Computed values

According to B3LYP-D4/C-PCM with no outer waters, the [RuO2(C4H4O6)(H2O)] species in an aqueous medium (trigonal bipyramidal, triplet, ligand bound by 1 alcohol O and 1 carboxyl O, protonated at alcohol O and carboxyl O; ligand, in any protonation state: L-tartrate) has a length of the Ru–O bond to the ligand's alcohol group of 1.868 Å, a Ru–O(carboxyl) bond length of 1.998 Å, a d(Ru–O_oxo) of 1.711 Å and a Ru–Ow bond distance of 2.118 Å.